Calculated properties

rVV10 gives Zr2TiTe6 [C2/m, #12] (remark: without LO-TO splitting) a highest-frequency Γ mode without LO–TO splitting of 224 cm-1.
GGA-PBEsol gives the (001) facet of WPt12 [Im-3, #204] (3.7 Å slab) a surface energy γ of 2.28 J/m2.
HSE gives F substituting for O (next to 1 Ge and 1 Si) in GeSiN2O [Pc] (1 in 8) a unit-cell parameter a of 5.118 Å, a lattice constant b of 8.138 Å, a lattice constant c of 5.736 Å, an average distance from the dopant site to its 2 nearest neighbors of 2.020 Å and a change in cell volume per atom of 0.943 %.
r²SCAN gives an Al-for-Si substitution (Al_{Si}) in a sheet of InSiTe3 (substitution level 1/6) a unit-cell parameter a of 7.115 Å, an out-of-plane distance between the outermost atoms of 3.861 Å, an average distance from the dopant site to its 4 nearest neighbors of 2.546 Å and a ΔA_atom/A_atom of -0.114 %.
GGA-PBEsol gives a neutral F interstitial (F_{i}) in Cr3GaHfSe8 [R3m, #160] (26 atoms per supercell, pure elements as reference) a defect formation enthalpy ΔH_f of -1.21 eV.
GGA-PBEsol gives the (11-20) facet of KBiSSe [R3m, #160] (10.4 Å slab) a calculated E_g^dir of 1.254 eV.
r²SCAN gives Pb12S10TeSe [C2/m, #12] (remark: doubtful) an electron effective mass of 0.17 m₀.
r²SCAN gives the (101) surface of CaLaCo4As4 [P4/mmm] (14.8 Å film) (remark: doubtful) a calculated band gap of 0.00 eV.
GGA-PBEsol predicts that La6IrNi [P-1, #2] has a V/N of 32.8 A^3/atom.
r²SCAN predicts that a slab cut parallel to the (100) plane of Pt2Pd3Zn2 (slab thickness of about 13 Å, indexed in the ordered cell, Pd atoms nearest the surface replaced with Au) has a density of electronic states g(E) within roughly 0.2 eV on either side of the Fermi level of 0.480 states/eV per atom.
r2SCAN+SOC predicts that the (110) facet of Ca5Ag [P4/mmm, #123] (8.0 Å slab) (remark: doubtful: it includes the strain energy of another functional's geometry) has a surface energy γ of 0.53 J/m2.
r²SCAN predicts that the (11-20) facet of NaCuBrI [P3m1, #156] (6.5 Å slab) has an ionisation energy of 5.51 eV.
HISS gives the (11-20) facet of ordered Cd0.2Zn0.8S0.4Se0.6 [R3m, #160] (7.9 Å slab) a calculated band gap of 3.33 eV.
MS0 gives the (001) facet of TlO4Br [Pnma, #62] (7.6 Å slab) a calculated E_g^dir of 4.066 eV.
r²SCAN predicts that the (110) facet of cesium tetrahydroborate [F-43m, #216] (12.8 Å slab) has an electron affinity (EA) of 0.69 eV.
r2SCAN+SOC gives Sn substituting for Ta (site 3 of 4) in Ta4Nb2VC7 [R3m] (25% Sn) a density of electronic states g(E) within roughly 0.4 eV on either side of the Fermi level of 0.293 states/eV per atom.
r2SCAN+SOC predicts that a neutral Pd antisite on the Sc site (Pd_{Sc}) in Mg2Sc3Pd3 [P63/mcm, #193] (32 atoms per supercell, pure elements as reference) (remark: doubtful: it includes the strain energy of another functional's geometry) has a defect formation enthalpy ΔH_f of 0.46 eV.
r²SCAN predicts that an Ir-for-P substitution (Ir_{P}) in Ag3PSe4 [Pmn21, #31] (substitution level 1/4) has an energy of substitution of 1.28 eV.
r²SCAN gives Mn2CoIn [F-43m, #216] (remark: doubtful) a density of electronic states g(E) within roughly 0.4 eV on either side of the Fermi level of 0.439 states/eV per atom, a near-E_F spin polarization of 20.47 % and a largest local magnetic moment (spin contribution) of 3.878 μ_B.
DFT-LDA gives a two-dimensional crystal of MoVSeTe3 [C2/m, #12] (1L) a net magnetization of 0.13 μ_B/atom.
rVV10 gives In5Ga3Se8 [Pm] a K_0 of 29 GPa.
r2SCAN+D3(BJ)+SOC predicts that BaLaTi2O5 [P4/mmm, #123] has a density of electronic states g(E) within roughly 0.4 eV on either side of the Fermi level of 0.351 states/eV per atom.
r2SCAN+rVV10 predicts that FeBi2HfO6 [P21/c] has a net magnetization of 0.40 μ_B/atom.
SevenNet-l3i5 (machine-learned potential) predicts that Na3HClF [C2/m, #12] has a K_0 of 24 GPa.